Zn2SnSiN4 in Pc / WC / volume per atom: 11.9 Å³/atom
caesium hexachlorogermanate, slab model of the (111) surface, about 11 Å thick, with copper in place of the outermost cesium / PBEsol / electron affinity (EA): 6.53 eV
EuCoPdAl9 in P-6m2 / PBEsol / electronic DOS in a window of about ±0.4 eV centered on the Fermi energy: 0.536 states/eV per atom / spin polarization near the Fermi level: 46.64 % / highest spin moment of any atom: 6.613 Bohr magnetons
ZnH2O2, sheet / PBE / a: 3.237 Å / thickness between the outermost atoms: 4.005 Å